DFT results

When a carbon vacancy paired with substitutional scandium on the silicon site (VC–ScSi) in 4H-silicon carbide (hexagonal C site plus cubic (k) Si site, M(q = +1) = 0 μ_B, M(q = 0) = 1 μ_B) is calculated with r2SCAN meta-GGA (remark: such barriers missed their lab check, and real ones can be far lower), the ΔEb for e⁻ capture (Marcus), initial charge state +1 is 0.60 eV, the classical hole trapping barrier from configuration-coordinate potential energy curves, defect charge 0 before capture is 0.29 eV and the Marcus hole-capture barrier, q = 0 is 0.28 eV.